DFT results

[r2SCAN] ErAsTe in Pnma: maximum phonon frequency = 228 1/cm, average phonon frequency = 122 1/cm, Debye temperature from the mean phonon frequency = 234 K, maximum phonon gap width Δω_max = 9 1/cm, ZPVE = 22.7 meV per atom, specific heat at constant volume at 298 K = 0.196 J/(g K)